Calculations on Hg5Cd2Te7 (space group R-3m) (on the lattice of Hg5Zn2Te7) with r2SCAN meta-GGA yield a mean distance to the nearest neighbour of 2.991 Å and a mean distance from the Cd site to its 6 nearest neighbours of 2.989 Å.
With HSE06 hybrid DFT, we obtain for AlN (space group F-43m) (+4.5% shear strain between [110] and [001]) a mean distance to the nearest neighbour of 1.872 Å, a shortest distance from N to its first shell of neighbours of 1.872 Å and a longest distance from N to its first shell of neighbours of 1.910 Å.
With r2SCAN meta-GGA, we obtain for monoclinic Ta₂Co₇ (space group C2/m, monoclinic) (remark: doubtful) a mean distance to the nearest neighbour of 2.340 Å, a lattice constant a of 4.435 Å, a lattice constant b of 8.247 Å, a lattice constant c of 6.347 Å, a β of the conventional cell of 110.4 ° and a mean distance from the Ta site to its 16 nearest neighbours of 2.809 Å.
With r2SCAN meta-GGA, we obtain for orthorhombic Cu₃AsTe₄ (space group Pmn2₁, orthorhombic) (+1.5% biaxial strain in the (001) plane, other dimensions held) a mean distance to the nearest neighbour of 2.580 Å, a shortest distance from Te to its first shell of neighbours of 2.555 Å and a longest distance from Te to its first shell of neighbours of 2.721 Å.
With r²SCAN+rVV10, we obtain for trigonal TiZr₂Se₃Te₃ (space group P3m1, trigonal) (on the lattice of HfZr2Se3Te3) a mean distance to the nearest neighbour of 2.761 Å and a mean distance from the Ti site to its 6 nearest neighbours of 2.630 Å.
Calculations on tetragonal ordered Sr₀.₅Ca₀.₅F₂ (space group P4/mmm, tetragonal) (-3% biaxial strain in the (001) plane, other dimensions held) with HSE06 hybrid DFT yield a mean distance to the nearest neighbour of 2.386 Å, a shortest distance from Sr to its first shell of neighbours of 2.438 Å and a longest distance from Sr to its first shell of neighbours of 2.440 Å.
With r2SCAN meta-GGA, we obtain for orthorhombic MgRuCuZn (space group Pmmm, orthorhombic) (+3.6% biaxial strain in the (001) plane, other dimensions held) a mean distance to the nearest neighbour of 2.684 Å, a shortest distance from Zn to its first shell of neighbours of 2.684 Å and a longest distance from Zn to its first shell of neighbours of 2.896 Å.
Calculations on monoclinic ordered Cu₂Zn₀.₅Cd₀.₅SnS₄ (space group C2, monoclinic) (+2% biaxial strain in the (001) plane, other dimensions held) with HSE06 hybrid DFT yield a mean distance to the nearest neighbour of 2.389 Å, a shortest distance from Sn to its first shell of neighbours of 2.426 Å and a longest distance from Sn to its first shell of neighbours of 2.457 Å.
With r2SCAN meta-GGA, we obtain for orthorhombic W₂MoCo₃ (space group Pmm2, orthorhombic) (+2.4% biaxial strain in the (010) plane, other dimensions held) a mean distance to the nearest neighbour of 2.584 Å, a shortest distance from Mo to its first shell of neighbours of 2.650 Å and a longest distance from Mo to its first shell of neighbours of 2.982 Å.
Calculations on cubic CaNbS₃ (space group Pm3̄m, cubic) (on the lattice of SrNbS3) with r2SCAN meta-GGA yield a mean distance to the nearest neighbour of 2.619 Å and a mean distance from the Ca site to its 12 nearest neighbours of 3.421 Å.
Calculations on trigonal Ga₅AlP₄Sb₂ (space group P3m1, trigonal) (on the lattice of Ga5AlAs4Sb2) with r2SCAN meta-GGA yield a mean distance to the nearest neighbour of 2.466 Å and a mean distance from the P site to its 4 nearest neighbours of 2.474 Å.
Calculations on triclinic ZnSnGePAs (space group P1, triclinic) (+2% biaxial strain in the (001) plane, other dimensions held) with r2SCAN meta-GGA yield a mean distance to the nearest neighbour of 2.473 Å, a shortest distance from Sn to its first shell of neighbours of 2.595 Å and a longest distance from Sn to its first shell of neighbours of 2.724 Å.
Calculations on Zr2Hf2C3N (space group R-3m) (on the lattice of Zr2Ti2C3N) with r2SCAN meta-GGA yield a mean distance to the nearest neighbour of 2.228 Å and a mean distance from the Hf site to its 6 nearest neighbours of 2.229 Å.
With r2SCAN meta-GGA, we obtain for tetragonal In₄BiSe₃ (space group I4/mmm, tetragonal) (on the lattice of In4BiTe3) a mean distance to the nearest neighbour of 3.075 Å and a mean distance from the Se site to its 6 nearest neighbours of 3.105 Å.
Calculations on orthorhombic ordered Cr₂FeAl₀.₅Ga₀.₅ (space group Pmmn, orthorhombic) (-3% biaxial strain in the (010) plane, other dimensions held) with r2SCAN meta-GGA yield a mean distance to the nearest neighbour of 2.369 Å, a shortest distance from Ga to its first shell of neighbours of 2.389 Å and a longest distance from Ga to its first shell of neighbours of 2.771 Å.
With r2SCAN meta-GGA, we obtain for monoclinic Ba₃Ag₃AuIn₂ (space group Cm, monoclinic) (+1% biaxial strain in the (100) plane, other dimensions held) a mean distance to the nearest neighbour of 3.056 Å, a shortest distance from Ag to its first shell of neighbours of 2.832 Å and a longest distance from Ag to its first shell of neighbours of 3.630 Å.
With DFT (PBEsol), we obtain for tetragonal LaKF₄ (space group P4/mmm, tetragonal) (on the lattice of LaAgF4) a mean distance to the nearest neighbour of 2.424 Å and a mean distance from the K site to its 8 nearest neighbours of 2.561 Å.
With r2SCAN meta-GGA, we obtain for orthorhombic Mg₂TaO₃ (space group Immm, orthorhombic) (on the lattice of Mg2VO3) a mean distance to the nearest neighbour of 2.034 Å and a mean distance from the Ta site to its 6 nearest neighbours of 2.211 Å.
With r2SCAN meta-GGA, we obtain for orthorhombic In₅N₂Sb₃ (space group Imm2, orthorhombic) (+1.6% uniaxial strain along [010], other dimensions held) a mean distance to the nearest neighbour of 2.506 Å, a shortest distance from N to its first shell of neighbours of 2.141 Å and a longest distance from N to its first shell of neighbours of 2.265 Å.
Calculations on rhombohedral ordered Mg₀.₂Cd₀.₈S₀.₂Se₀.₈ (space group R3m, rhombohedral) (on the lattice of MgZn4SSe4) with r2SCAN meta-GGA yield a mean distance to the nearest neighbour of 2.433 Å and a mean distance from the Cd site to its 4 nearest neighbours of 2.469 Å.
Calculations on tetragonal Nb₅MnPt₄ (space group P4/mmm, tetragonal) (on the lattice of Nb5MnRh4) with r2SCAN meta-GGA yield a mean distance to the nearest neighbour of 2.722 Å and a mean distance from the Pt site to its 12 nearest neighbours of 2.833 Å.
With DFT (PBEsol), we obtain for orthorhombic ordered Mg₀.₇₅Hg₀.₂₅Se (space group Pmm2, orthorhombic) (on the lattice of Cd3HgSe4) a mean distance to the nearest neighbour of 2.632 Å and a mean distance from the Mg site to its 4 nearest neighbours of 2.624 Å.
With HSE06 hybrid DFT, we obtain for GaAl3P2Sb2 (space group Cm) (+3% biaxial strain in the (001) plane, other dimensions held) a mean distance to the nearest neighbour of 2.491 Å, a shortest distance from Sb to its first shell of neighbours of 2.614 Å and a longest distance from Sb to its first shell of neighbours of 2.734 Å.
With r²SCAN+rVV10, we obtain for trigonal In₂B₄PSb₅ (space group P3m1, trigonal) (+1.5% biaxial strain in the (0001) plane, other dimensions held) a mean distance to the nearest neighbour of 2.315 Å, a shortest distance from B to its first shell of neighbours of 2.110 Å and a longest distance from B to its first shell of neighbours of 2.355 Å.
With r2SCAN meta-GGA, we obtain for rhombohedral BaRa₂Ga₃Si₃H₃ (space group R3, rhombohedral) (on the lattice of BaRa2Al3Si3H3) a mean distance to the nearest neighbour of 2.154 Å and a mean distance from the Ga site to its first shell of neighbours of 1.728 Å.
With r2SCAN meta-GGA, we obtain for monoclinic Ru₂Ta₂C₃ (space group C2/m, monoclinic) (on the lattice of Cr2Ta2C3) a mean distance to the nearest neighbour of 2.031 Å and a mean distance from the Ru site to its 4 nearest neighbours of 2.006 Å.
Calculations on monoclinic NiIr₂Se₄ (space group C2/m, monoclinic) (-2.4% uniaxial strain along [001], other dimensions held) with r2SCAN meta-GGA yield a mean distance to the nearest neighbour of 2.469 Å, a shortest distance from Ir to its first shell of neighbours of 2.456 Å and a longest distance from Ir to its first shell of neighbours of 2.792 Å.
With DFT (PBEsol), we obtain for trigonal MgSnZnSe₃ (space group P3m1, trigonal) (on the lattice of CdSnZnSe3) a mean distance to the nearest neighbour of 2.762 Å and a mean distance from the Mg site to its 6 nearest neighbours of 2.768 Å.
Calculations on cubic ordered FeIr₂In₀.₇₅Ga₀.₂₅ (space group Pm3̄m, cubic) (on the lattice of Fe4Co8In3Ga) with DFT (PBEsol) yield a mean distance to the nearest neighbour of 2.488 Å and a mean distance from the Ir site to its 14 nearest neighbours of 2.686 Å.
Calculations on SrSbAsO6 (space group P312) (+3% shear strain between [1-100] and [0001]) with r2SCAN meta-GGA yield a mean distance to the nearest neighbour of 1.936 Å, a shortest distance from Sb to its first shell of neighbours of 1.986 Å and a longest distance from Sb to its first shell of neighbours of 1.990 Å.
With r2SCAN meta-GGA, we obtain for tetragonal Mo₂Al₃ (space group I4/mmm, tetragonal) (on the lattice of Fe2Al3) a mean distance to the nearest neighbour of 2.499 Å and a mean distance from the Mo site to its 8 nearest neighbours of 2.509 Å.
Calculations on orthorhombic ordered Ba₀.₅Ca₀.₅TiO₃ (space group Pmm2, orthorhombic) (on the lattice of BaSrTi2O6) with HSE06 hybrid DFT yield a mean distance to the nearest neighbour of 2.012 Å and a mean distance from the Ca site to its 12 nearest neighbours of 2.794 Å.